Computed values

crystal & symmetry & system & experiment & functional & remark & result \\
\hline
O4 Pb1 Si1 & Cmmm & - & - & PBEsol & doubtful & density 7.654 g/cm³ \\
PtAu2 & I4/mmm & - & - & PBE & - & density 19.10 g/cm³; mean distance to the nearest neighbour 2.867 Å; lattice constant a 2.886 Å; lattice constant c 12.29 Å; mean distance from the Au site to its 12 nearest neighbours 2.898 Å \\
C1 Si1 & Pmma & - & C1 Si1 (4-layer polytype, P63mc): density = 3.21 g/cm³ (ceramic, sintered, mixed 4H/6H, powder with 0.6 wt% O) & PBE & - & density 3.017 g/cm³; mean distance to the nearest neighbour 1.862 Å; lattice constant a 2.823 Å; lattice constant b 2.584 Å; lattice constant c 12.10 Å; mean distance from the C site to its 4 nearest neighbours 1.666 Å \\
Cu1 In2 & P4/mmm & at 20 GPa & - & PBEsol & - & density 9.456 g/cm³; mean distance to the nearest neighbour 2.557 Å; shortest distance from Cu to another atom 2.557 Å \\
ordered Sn$_{0.25}$Ge$_{0.75}$Te & Pm & - & - & rev-vdW-DF2 & - & density 6.047 g/cm³; mean distance to the nearest neighbour 2.814 Å; lattice constant a 4.576 Å; lattice constant b 4.267 Å; lattice constant c 11.91 Å; β of the conventional cell 91.10 ° \\
S5 Ta2 & P2/m & - & - & r2SCAN & - & density 5.029 g/cm³; mean distance to the nearest neighbour 2.380 Å; lattice constant a 4.881 Å; lattice constant b 4.737 Å; lattice constant c 7.844 Å; β of the conventional cell 108.1 ° \\
Cr1 Te2 Tl1 & P4/mmm & - & - & PBEsol & - & density 8.293 g/cm³; mean distance to the nearest neighbour 3.232 Å; lattice constant a 5.520 Å; lattice constant c 3.361 Å; mean distance from the Cr site to its 10 nearest neighbours 3.258 Å \\
Al1 Bi1 La2 O6 & C2/m & - & - & r2SCAN & - & density 7.365 g/cm³; mean distance to the nearest neighbour 2.061 Å; lattice constant a 9.861 Å; lattice constant b 5.692 Å; lattice constant c 5.810 Å; β of the conventional cell 122.5 ° \\
Ga1 Lu1 O3 & Imm2 & - & Ga1 Lu1 O3 (phase not stated): density = 8.8 g/cm³ & PBE & - & density 8.401 g/cm³; mean distance to the nearest neighbour 2.019 Å; lattice constant a 3.259 Å; lattice constant b 11.35 Å; lattice constant c 6.256 Å; mean distance from the Lu site to its first shell of neighbours 2.268 Å \\
Hf1 Nb1 O6 Pb2 & I4mm & - & - & PBEsol & - & density 9.490 g/cm³; mean distance to the nearest neighbour 2.133 Å; lattice constant a 5.789 Å; lattice constant c 8.163 Å; mean distance from the Nb site to its 6 nearest neighbours 2.010 Å \\
Al1 As1 P1 Tl1 & R3m & - & - & r2SCAN & - & density 5.573 g/cm³; mean distance to the nearest neighbour 2.484 Å; lattice constant a 4.132 Å; lattice constant c 40.77 Å; mean distance from the Tl site to its 4 nearest neighbours 2.608 Å \\
Cl1 H1 Na6 S2 & C2 & - & - & PBEsol & - & density 1.557 g/cm³; mean distance to the nearest neighbour 2.470 Å; lattice constant a 7.669 Å; lattice constant b 6.636 Å; lattice constant c 10.15 Å; β of the conventional cell 99.91 ° \\
ordered MoS$_{1.5}$Te$_{0.5}$ & P$\bar{3}$m1 & - & - & PBE+D3(BJ) & - & density 6.101 g/cm³; mean distance to the nearest neighbour 2.458 Å; lattice constant a 3.231 Å; lattice constant c 25.03 Å; mean distance from the Mo site to its 6 nearest neighbours 2.483 Å \\
CsCl-type LiAg & Pm$\bar{3}$m & - & density = 5.99 g/cm³ (CsCl type), a = 3.168 Å (CsCl type) & PBEsol & - & density 6.342 g/cm³; mean distance to the nearest neighbour 2.693 Å; lattice constant a 3.109 Å; mean distance from the Li site to its 8 nearest neighbours 2.693 Å \\
Mn2 Sn1 V1 & Fm$\bar{3}$m & - & - & PBEsol & doubtful & density 8.854 g/cm³; mean distance to the nearest neighbour 2.573 Å; lattice constant a 5.941 Å; mean distance from the Mn site to its 8 nearest neighbours 2.573 Å \\
NiS & P4/nmm & - & NiS (millerite, R3m): density = 5.41 g/cm³ & PBE+D3(BJ) & - & density 4.842 g/cm³; mean distance to the nearest neighbour 2.202 Å; lattice constant a 3.727 Å; lattice constant c 4.481 Å; mean distance from the Ni site to its 4 nearest neighbours 2.202 Å \\